Calculations on the (10-10) face of hexagonal MoCoAs<sub>2</sub> (space group P6<sub>3</sub>/mmc, hexagonal) (5.9 Å slab) with HSE (remark: doubtful: it includes the strain energy of another functional's geometry) yield an E<sub>surf</sub> of 1.81 J/m².